compound	space group	case	functional	remark	strain derivative of the defect formation energy, dE_f/dε, for biaxial tension in the (001) plane, q = -1, EF at the VBM [meV/%]	formation energy change per unit tensile strain under [100] uniaxial stress, q = -1, EF at the valence band maximum [meV/%]
monoclinic HfO2	P21/c	S on O's site, in its lowest form at each charge	r²SCAN	the supercell may bias an open shell's anisotropy; not checked against measurements	-310	-68